First-principles data

Crystal & Symmetry & Case & Theory & Result \\
\hline
rhombohedral AlGaO₃ (0001) surface & R3̄ & 13.4-Å-thick slab & PBE0@PBE & electron affinity 2.16 eV \\
hexagonal AlMg₆Sn & P6̄m2 & In-on-Mg substitution (site 2 of 2), 1 in every 18 substituted & PBE & energy of substitution 0.05 eV \\